DFT results

- V3AuN [Pm-3m, #221]: PBEsol+DMFT calculated band gap 0.00 eV
- ScSn<sub>2</sub>TaO<sub>6</sub> [P4/mmm]: LDA (remark: doubtful: it includes the strain energy of another functional's geometry) energy of formation -2.67 eV/atom
- Zr<sub>4</sub>TaC<sub>4</sub> [I4/m]: r2SCAN+SOC density of states within about 0.2 eV of the Fermi level 0.447 states/eV per atom
- IrPd4Zn5 [P4/mmm]: PET-MAD-S 1.6 (machine-learned potential) lowest optical phonon at the zone centre (negative if imaginary) 55.51 cm⁻¹
- Rb<sub>2</sub>SbSeCl<sub>5</sub> [I4mm]: HSE06 calculated smallest direct gap 1.181 eV
- PtN2 [Pa-3]: r2SCAN+D3(BJ)+SOC mean electron mass 0.44 m_e
- barium platinum oxide (BaPtO3) [P63/mmc]: HSE06 calculated band gap 3.56 eV
- RbErS<sub>2</sub> [R-3m], +2% strain along the [1-100] axis, no transverse cell relaxation: HSE06 largest spin moment on one atom 2.962 μB
- UNiSb<sub>2</sub> [P4/nmm]: BEEF-vdW (remark: not the ground state) volume 22.3 Å³/atom
- Mg<sub>2</sub>GeTe<sub>4</sub> [I-42m], cell parameters taken from Mg<sub>2</sub>SiTe<sub>4</sub>: HSE06 calculated band gap 1.72 eV
- C<sub>15</sub>H<sub>10</sub>Se<sub>2</sub> [P-1]: r2SCAN mean electron mass 3.48 m_e
- CsLiLaRuO<sub>6</sub> [F-43m]: SCAN+rVV10 density of states within about 0.2 eV of the Fermi level 0.526 states/eV per atom
- V<sub>3</sub>Pb [Cmcm]: PBEsol (remark: without LO-TO splitting) top optical phonon 295 cm-1
- HfTi<sub>3</sub>SiC<sub>2</sub> [Cmcm]: WC (remark: doubtful: it includes the strain energy of another functional's geometry) energy of formation -0.88 eV/atom
- ScGeBiTe<sub>4</sub>, freestanding sheet: LDA (remark: doubtful) electron affinity 5.00 eV
- MgCdY6Zn4 [P4/mmm]: HSE12 density of states within about 0.4 eV of the Fermi level 0.587 states/eV per atom
- FeCo<sub>3</sub>Ag [Cmcm], cell parameters taken from FePd<sub>3</sub>Ag: HISS calculated band gap 0.00 eV
- Sc<sub>5</sub>In<sub>3</sub> [P4/mmm]: MACE-MPA-0 (machine-learned potential) volume 23.5 Å³/atom
- Cu3Pb3Se5Te [P3m1], on the lattice of Sn3Pb3Se5Te: HSE06 density of states within about 0.4 eV of the Fermi level 0.475 states/eV per atom
- TlAgMnSnI<sub>6</sub> [R3]: TASK largest spin moment on one atom 4.535 μB
- KTmS<sub>2</sub> [R-3m]: PBEsol+SOC density of states within about 0.2 eV of the Fermi level 1.894 states/eV per atom, largest spin moment on one atom 1.492 μB, largest orbital moment on one atom, in size 2.572 μB
- Ba6Bi3N2 [I4/mmm]: r2SCAN+SOC density of states within about 0.4 eV of the Fermi level 1.040 states/eV per atom
- ordered Hg<sub>0.5</sub>Cd<sub>0.5</sub>Te [P-4m2]: r2SCAN (remark: doubtful: the gap is so narrow that the bands may be inverted) hole mass (harmonic mean over directions) 0.067 m_e
- Mg3Y3PtAuAl [P-6]: BEEF-vdW volume 22.9 Å³/atom
- Nb<sub>8</sub>Ga [I4/mmm]: r2SCAN density of states within about 0.2 eV of the Fermi level 0.988 states/eV per atom, elastic constant C11 186.3 GPa, elastic constant C12 186.8 GPa, elastic constant C13 144.6 GPa, elastic constant C33 222.6 GPa, elastic constant C44 36.56 GPa
- CaCuAl<sub>4</sub>Ge<sub>2</sub> [R-3m]: r2SCAN density 3.850 g/cm³, mean distance to the nearest neighbour 2.569 Å, lattice constant a 4.108 Å, lattice constant c 31.59 Å, mean distance from the Cu site to its 8 nearest neighbours 2.495 Å
- ordered In<sub>0.75</sub>Ga<sub>0.25</sub>As [I4/mmm]: vdW-DF-C09 density of states within about 0.2 eV of the Fermi level 0.558 states/eV per atom
- C<sub>15</sub>H<sub>30</sub>InN<sub>3</sub>O<sub>3</sub>S<sub>3</sub> [P-1]: r2SCAN+D3(BJ) longest distance from O to its first shell of neighbours 1.277 Å
- ZrTiGe<sub>2</sub>O<sub>8</sub> [I-4], +1.2% equibiaxial strain in (001): optB86b-vdW calculated band gap 2.53 eV
- FeCo<sub>10</sub>Ni [Pmm2]: EAM (force field) bulk modulus 181 GPa
- ordered Si<sub>0.5</sub>Sn<sub>0.5</sub> [P3m1]: r2SCAN+rVV10 volume 26.9 Å³/atom
- CuAuInAlTe<sub>4</sub> [I-4], -0.8% equibiaxial strain in (110): PBEsol volume 29.3 Å³/atom